Calculated properties

Crystal; Symmetry; Functional; Result
Sr2ScPt4Zn3; P-4m2; r2SCAN meta-GGA; formation energy -0.84 eV per atom
La2Pd3Al4Sn; P-4m2; r2SCAN meta-GGA; "colour CIELAB (L*) 79; colour CIELAB (a*) -3; colour CIELAB (b*) 3; colour CIELAB (C*) 4"
NiCuZnAl; F-43m; r2SCAN meta-GGA; "plasma frequency 8.06 eV; rms Fermi velocity 9.77 ×10⁵ m/s; resistivity times mean free path 7.44 ×10⁻¹⁶ Ω m²"
BaCuAuP; P4/nmm; r2SCAN meta-GGA; "field gradient Vzz (Ba) -7.06 ×10²¹ V/m²; field gradient's asymmetry (Ba) 0.00; quadrupole coupling size (Ba) 40.3 MHz; highest NQR line (Ba) 20.1 MHz; field gradient Vzz (Cu) 1.51 ×10²¹ V/m²; field gradient's asymmetry (Cu) 0.00"
AgAl2Se4; I-4; r²SCAN+rVV10; bulk modulus 36 GPa
SrTiGeO5; C2/c; r2SCAN meta-GGA; "field gradient Vzz (Sr) 10.1 ×10²¹ V/m²; field gradient's asymmetry (Sr) 0.07; quadrupole coupling size (Sr) 74.3 MHz; highest NQR line (Sr) 12.4 MHz; field gradient Vzz (Ti) -8.97 ×10²¹ V/m²; field gradient's asymmetry (Ti) 0.20"
Sc3PtAl3Ge2; P-62m; r2SCAN meta-GGA; "electrons per atom (filled shells, Ge 4s) 1.3; band centre from the Fermi level (filled shells, Ge 4s) -9.65 eV; electrons per atom (filled shells, Ge 4p) 3.2; band centre from the Fermi level (filled shells, Ge 4p) -3.60 eV"
Ag3MgCl8; C2/m; r²SCAN+rVV10; "plasma frequency 0.62 eV; rms Fermi velocity 0.89 ×10⁵ m/s; resistivity times mean free path 128 ×10⁻¹⁶ Ω m²; lowest plasma frequency 0.13 eV; highest plasma frequency 1.03 eV; resistivity times mean free path along best axis 50.0 ×10⁻¹⁶ Ω m²"
Mn3GeBr8; R-3m; r²SCAN+U+rVV10; "elastic constant (C11) 55.5 GPa; elastic constant (C12) 17.6 GPa; elastic constant (C13) 9.4 GPa; elastic constant (C33) 24.9 GPa; elastic constant (C44) 6.0 GPa; elastic constant (C14) 1.2 GPa"
BaIr2Zn3; Cmcm; r2SCAN meta-GGA; "colour CIELAB (L*) 77; colour CIELAB (a*) 1; colour CIELAB (b*) 6; colour CIELAB (C*) 6"
Sr4NTe2; I4/mmm; r²SCAN+rVV10; "plasma frequency 2.56 eV; rms Fermi velocity 4.43 ×10⁵ m/s; resistivity times mean free path 35.9 ×10⁻¹⁶ Ω m²; lowest plasma frequency 1.44 eV; highest plasma frequency 2.96 eV; resistivity times mean free path along best axis 27.4 ×10⁻¹⁶ Ω m²"
Sr2EuI6; C2/m; r²SCAN+rVV10; formation energy -1.90 eV per atom
Sr2MgZrS5; Cmc2_1; r2SCAN meta-GGA; "quadrupole coupling size (Zr) 25.7 MHz; highest NQR line (Zr) 7.28 MHz"
MgRh6Al5; Immm; r2SCAN meta-GGA; "colour CIELAB (L*) 76; colour CIELAB (a*) 1; colour CIELAB (b*) 2; colour CIELAB (C*) 2"
BaCu5AgP2; P4/mmm; r2SCAN meta-GGA; "plasma frequency 4.29 eV; rms Fermi velocity 7.58 ×10⁵ m/s; resistivity times mean free path 21.2 ×10⁻¹⁶ Ω m²; lowest plasma frequency 3.75 eV; highest plasma frequency 4.54 eV; resistivity times mean free path along best axis 19.1 ×10⁻¹⁶ Ω m²"
NbVCP; P-6m2; r2SCAN meta-GGA; band centre from the Fermi level (filled shells, P 3p) -4.32 eV